Computed values

tetragonal Ba<sub>3</sub>SiTe<sub>5</sub> [#130] by SCAN => mass density 5.26 g/cm3
monoclinic Zn<sub>2</sub>MnFe<sub>3</sub>O<sub>8</sub> [#12] by r2SCAN+U => mass density 5.30 g/cm3, decomposition energy ΔE<sub>d</sub> (compound minus competing phases) 9 meV atom⁻¹
tetragonal Li<sub>2</sub>HgSiO<sub>4</sub> [#121] by DFT-r2SCAN => mass density 5.74 g/cm3, decomposition energy ΔE<sub>d</sub> (compound minus competing phases) 22 meV atom⁻¹, E<sub>coh</sub> 4.59 eV per atom
monoclinic SbP<sub>6</sub> [#12] by r2SCAN+rVV10 => mass density 3.37 g/cm3, decomposition energy ΔE<sub>d</sub> (compound minus competing phases) 41 meV atom⁻¹, E<sub>coh</sub> 3.40 eV per atom, density of states at the Fermi level 0.14 per eV per atom
trigonal Ba<sub>6</sub>Sr<sub>4</sub>V<sub>6</sub>O<sub>25</sub> [#143] by DFT-r2SCAN => mass density 4.53 g/cm3, decomposition energy ΔE<sub>d</sub> (compound minus competing phases) 23 meV atom⁻¹, E<sub>coh</sub> 6.00 eV per atom
rhombohedral La<sub>3</sub>Cu<sub>3</sub>Sb<sub>4</sub> [#166] by r2SCAN+rVV10 => mass density 7.06 g/cm3, decomposition energy ΔE<sub>d</sub> (compound minus competing phases) 104 meV atom⁻¹, E<sub>coh</sub> 4.47 eV per atom, density of states at the Fermi level 0.10 per eV per atom
orthorhombic W<sub>3</sub>Ir<sub>2</sub>Pt<sub>3</sub> [#38] by DFT-r2SCAN => mass density 21.05 g/cm3, decomposition energy ΔE<sub>d</sub> (compound minus competing phases) 89 meV atom⁻¹, E<sub>coh</sub> 7.15 eV per atom, density of states at the Fermi level 0.53 per eV per atom
Y2CuScO6 [P-1] by DFT-r2SCAN => mass density 5.20 g/cm3, decomposition energy ΔE<sub>d</sub> (compound minus competing phases) 40 meV atom⁻¹, E<sub>coh</sub> 6.37 eV per atom
monoclinic Y<sub>3</sub>SiTe<sub>2</sub> [#12] by DFT-r2SCAN => mass density 5.41 g/cm3, decomposition energy ΔE<sub>d</sub> (compound minus competing phases) -21 meV atom⁻¹, E<sub>coh</sub> 5.04 eV per atom, density of states at the Fermi level 0.35 per eV per atom
Li2MgHfO4 [I-4m2] by DFT-r2SCAN => mass density 5.95 g/cm3, decomposition energy ΔE<sub>d</sub> (compound minus competing phases) 13 meV atom⁻¹, E<sub>coh</sub> 5.81 eV per atom
La2O3 [R-3c] by DFT-r2SCAN => mass density 6.14 g/cm3, decomposition energy ΔE<sub>d</sub> (compound minus competing phases) 51 meV atom⁻¹, E<sub>coh</sub> 6.91 eV per atom [experiment: La2O3 (P-3m1): cohesive energy 6.98 eV per atom (atomization enthalpy at 298 K, from measured heats, thermochemical cycle); La2O3 (hexagonal, P-3m1): density 6.51 g/cm³ (X-ray)]
orthorhombic Ti<sub>2</sub>NiPd<sub>5</sub> [#63] by DFT-r2SCAN => mass density 10.00 g/cm3, decomposition energy ΔE<sub>d</sub> (compound minus competing phases) 33 meV atom⁻¹, E<sub>coh</sub> 4.91 eV per atom, density of states at the Fermi level 0.26 per eV per atom
triclinic CuPt<sub>7</sub>Sn<sub>8</sub>Te<sub>8</sub> [#1] by r2SCAN+rVV10 => mass density 10.17 g/cm3, decomposition energy ΔE<sub>d</sub> (compound minus competing phases) 49 meV atom⁻¹, E<sub>coh</sub> 4.43 eV per atom, density of states at the Fermi level 0.33 per eV per atom
Ba2N [P63mc] by optB86b-vdW => mass density 4.73 g/cm3, decomposition energy ΔE<sub>d</sub> (compound minus competing phases) -15 meV atom⁻¹, density of states at the Fermi level 0.83 per eV per atom
Ag5Nb8O24 [P1] by DFT-r2SCAN => mass density 5.91 g/cm3, decomposition energy ΔE<sub>d</sub> (compound minus competing phases) 32 meV atom⁻¹, E<sub>coh</sub> 5.83 eV per atom, density of states at the Fermi level 0.18 per eV per atom
tetragonal Cu<sub>3</sub>Al [#139] by DFT-r2SCAN => mass density 7.50 g/cm3, decomposition energy ΔE<sub>d</sub> (compound minus competing phases) 2 meV atom⁻¹, E<sub>coh</sub> 4.02 eV per atom, density of states at the Fermi level 0.31 per eV per atom